A surface Zr atom (bonded to 6 O, and to N of the adsorbate; 1.4 Å below the adsorbate-free surface's top heavy atom) beside intact adsorbed NF3 on clean m-ZrO2(-111) (coverage 0.75 per nm²) was studied in r2SCAN ΔSCF on r2SCAN+rVV10 geometries (remark: its lab check passed, but had no case like this; its calibration, in a metal, may not carry over; at best metastable, as a reacted form is lower; less sure for a transition metal in a compound), where its Zr 3d5/2 binding energy (referenced to the vacuum level of the adsorbate-free surface, calibrated to one measured line) equals 186.77 eV.